compound	symmetry	method	bulk modulus K [GPa]
Ti<sub>4</sub>Al<sub>2</sub>Te	#129	r²SCAN	109
Hf<sub>4</sub>CN	#166	r²SCAN	164